Calculated properties

According to r²SCAN, hydrogen interstitial (H_i) in amorphous Ga₂O₃ (charge state 0, H forms a hydroxyl on an O with three Ga neighbours (2.11, 2.13, 2.24 Å), nearest other O 2.42 Å from H) (remark: a learned potential made the glass) has a length of the O–H bond of 0.979 Å and a Bader charge on H of 0.52 e.
According to r²SCAN, Si on In's site with added H near the interface of amorphous HfO2 on amorphous In2O3 (3.1 Å into the amorphous In2O3 from interface 1) (remark: one site in one model; this method missed its lab check) has a relaxed O-H bond length, charge +4 of 0.978 Å, an oxygen–hydrogen harmonic stretching wavenumber, charge state +4 of 3519 1/cm, an anharmonically corrected O-H stretching frequency, q = +4 of 3291 1/cm, a harmonic O-D stretching-mode wavenumber in the +4 charge state of 2562 1/cm and an O-D local vibrational mode (LVM) frequency with anharmonic correction, charge state +4 of 2441 1/cm.
According to r²SCAN, an O vacancy with added H near the interface of amorphous HfO2 on amorphous InGaZn4O7 (0.1 Å into the amorphous InGaZn4O7 from interface 2) (remark: one site in one model; the passivant doesn't stay bonded at the defect; its depth differs with its charge; this method missed its lab check) has a relaxed O-H bond length, charge +3 of 0.967 Å, an oxygen–hydrogen harmonic stretching wavenumber, charge state +3 of 3737 1/cm, an anharmonically corrected O-H stretching frequency, q = +3 of 3560 1/cm, a harmonic O-D stretching-mode wavenumber in the +3 charge state of 2720 1/cm and an O-D local vibrational mode (LVM) frequency with anharmonic correction, charge state +3 of 2626 1/cm.
At the r²SCAN level, substitutional tin (Sn_Ga) with additional hydrogen near the a-Al₂O₃/a-InGa₃Zn₂O₈ heterointerface (2.2 Å into the a-InGa₃Zn₂O₈ from interface 1) (remark: one site in one model; this method missed its lab check) shows a relaxed O-H bond length, charge +2 of 0.990 Å, an oxygen–hydrogen harmonic stretching wavenumber, charge state +2 of 3266 1/cm, an anharmonically corrected O-H stretching frequency, q = +2 of 2973 1/cm, a harmonic O-D stretching-mode wavenumber in the +2 charge state of 2378 1/cm and an O-D local vibrational mode (LVM) frequency with anharmonic correction, charge state +2 of 2224 1/cm.
According to r²SCAN, V_O + 2 H near the a-Al₂O₃/a-InGaZn₄O₇ interface (0.2 Å into the a-InGaZn₄O₇ from interface 2) (remark: one site in one model; the passivant doesn't stay bonded at the defect; this method missed its lab check) has a relaxed O-H bond length, charge +4 of 0.969 Å, an oxygen–hydrogen harmonic stretching wavenumber, charge state +4 of 3632 1/cm, an anharmonically corrected O-H stretching frequency, q = +4 of 3425 1/cm, a harmonic O-D stretching-mode wavenumber in the +4 charge state of 2644 1/cm and an O-D local vibrational mode (LVM) frequency with anharmonic correction, charge state +4 of 2534 1/cm.
At the r²SCAN level, V_O + 2 H near the a-HfO₂/a-In₃GaZn₂O₈ interface (0.0 Å into the a-HfO₂ from interface 2) (remark: one site in one model; the passivant doesn't stay bonded at the defect; this method missed its lab check) shows a relaxed O-H bond length, charge +4 of 0.988 Å, an oxygen–hydrogen harmonic stretching wavenumber, charge state +4 of 3172 1/cm, an anharmonically corrected O-H stretching frequency, q = +4 of 2768 1/cm, a harmonic O-D stretching-mode wavenumber in the +4 charge state of 2309 1/cm and an O-D local vibrational mode (LVM) frequency with anharmonic correction, charge state +4 of 2102 1/cm.
At the r²SCAN level, V_O with added H near the a-SiO₂/a-InGaZnO₄ interface (model 2) (2.3 Å into the a-InGaZnO₄ from interface 1) (remark: one site in one model; the passivant doesn't stay bonded at the defect; this method missed its lab check) shows a relaxed O-H bond length, charge +3 of 0.973 Å, an oxygen–hydrogen harmonic stretching wavenumber, charge state +3 of 3593 1/cm, an anharmonically corrected O-H stretching frequency, q = +3 of 3380 1/cm, a harmonic O-D stretching-mode wavenumber in the +3 charge state of 2616 1/cm and an O-D local vibrational mode (LVM) frequency with anharmonic correction, charge state +3 of 2503 1/cm.
At the r²SCAN level, substitutional copper (Cu_Ga) with additional hydrogen near the a-Al₂O₃/a-InGaZnO₄ heterointerface (1.9 Å into the a-InGaZnO₄ from interface 1) (remark: one site in one model; this method missed its lab check) shows a relaxed O-H bond length, charge 0 of 0.983 Å, an oxygen–hydrogen harmonic stretching wavenumber, charge state 0 of 3371 1/cm, an anharmonically corrected O-H stretching frequency, q = 0 of 3085 1/cm, a harmonic O-D stretching-mode wavenumber in the 0 charge state of 2454 1/cm and an O-D local vibrational mode (LVM) frequency with anharmonic correction, charge state 0 of 2304 1/cm.
According to r²SCAN, substitutional germanium (Ge_In) with additional hydrogen near the a-Al₂O₃/a-In₃GaZn₂O₈ heterointerface (2.3 Å into the a-In₃GaZn₂O₈ from interface 1) (remark: one site in one model; this method missed its lab check) has a relaxed O-H bond length, charge +2 of 0.972 Å, an oxygen–hydrogen harmonic stretching wavenumber, charge state +2 of 3650 1/cm, an anharmonically corrected O-H stretching frequency, q = +2 of 3466 1/cm, a harmonic O-D stretching-mode wavenumber in the +2 charge state of 2657 1/cm and an O-D local vibrational mode (LVM) frequency with anharmonic correction, charge state +2 of 2559 1/cm.
At the r²SCAN level, a Si dangling bond (backed by one Ge, one O and one Si) with added OH near the interface of HfO2/SiO2 on Si0.5Ge0.5(001) strained to Si (0.6 Å inside Si₀.₅Ge₀.₅ from interface 1, the top Si₀.₅Ge₀.₅ (001) surface capped by SiO₂) (remark: one site in one model; this method missed its lab check) shows a relaxed O-H bond length, charge 0 of 0.962 Å, an oxygen–hydrogen harmonic stretching wavenumber, charge state 0 of 3797 1/cm, an anharmonically corrected O-H stretching frequency, q = 0 of 3621 1/cm, a harmonic O-D stretching-mode wavenumber in the 0 charge state of 2764 1/cm and an O-D local vibrational mode (LVM) frequency with anharmonic correction, charge state 0 of 2670 1/cm.
At the r²SCAN level, an In dangling bond (backed by two As and one O) with added OH near the interface of HfO2 on In-terminated InAs(001) (0.2 Å into the InAs from interface 1, its upper cation-terminated (001) face against HfO₂) (remark: one site in one model; the passivant also bonds to other atoms; this method missed its lab check) shows a relaxed O-H bond length, charge 0 of 0.977 Å, an oxygen–hydrogen harmonic stretching wavenumber, charge state 0 of 3476 1/cm, an anharmonically corrected O-H stretching frequency, q = 0 of 3209 1/cm, a harmonic O-D stretching-mode wavenumber in the 0 charge state of 2531 1/cm and an O-D local vibrational mode (LVM) frequency with anharmonic correction, charge state 0 of 2390 1/cm.
At the r²SCAN level, substitutional tin (Sn_Ga) with additional hydrogen near the a-HfO₂/a-InGa₃Zn₂O₈ heterointerface (1.4 Å into the a-InGa₃Zn₂O₈ from interface 1) (remark: one site in one model; the passivant doesn't stay bonded at the defect; this method missed its lab check) shows a relaxed O-H bond length, charge +2 of 0.979 Å, an oxygen–hydrogen harmonic stretching wavenumber, charge state +2 of 3506 1/cm, an anharmonically corrected O-H stretching frequency, q = +2 of 3274 1/cm, a harmonic O-D stretching-mode wavenumber in the +2 charge state of 2552 1/cm and an O-D local vibrational mode (LVM) frequency with anharmonic correction, charge state +2 of 2430 1/cm.
According to r²SCAN, a Si dangling bond (backed by three O) with added OH near the interface of SiO2 on Si(001) (3.1 Å into the a-SiO₂ from interface 1) (remark: one site in one model; this method missed its lab check) has a relaxed O-H bond length, charge 0 of 0.963 Å, an oxygen–hydrogen harmonic stretching wavenumber, charge state 0 of 3786 1/cm, an anharmonically corrected O-H stretching frequency, q = 0 of 3610 1/cm, a harmonic O-D stretching-mode wavenumber in the 0 charge state of 2756 1/cm and an O-D local vibrational mode (LVM) frequency with anharmonic correction, charge state 0 of 2663 1/cm.
According to r2SCAN+rVV10, Cl on S's site with added H near the interface of amorphous HfO2 on monolayer MoS2 (z = 1.3 Å into the MoS₂ monolayer, with z = 0 at interface 1) (remark: one site in one model; this method missed its lab check) has a relaxed O-H bond length, charge +2 of 0.973 Å, an oxygen–hydrogen harmonic stretching wavenumber, charge state +2 of 3510 1/cm, an anharmonically corrected O-H stretching frequency, q = +2 of 3247 1/cm, a harmonic O-D stretching-mode wavenumber in the +2 charge state of 2555 1/cm and an O-D local vibrational mode (LVM) frequency with anharmonic correction, charge state +2 of 2416 1/cm.
According to ωB97X-D3(BJ), gaseous Hacac (name: acetylacetone (enol)) has a bond length between O and H of 1.008 Å.
According to ωB97X-D3(BJ), gaseous Hmmp⁺ (doublet, cation of: 1-methoxy-2-methyl-2-propanol) has a bond length between O and H of 0.971 Å.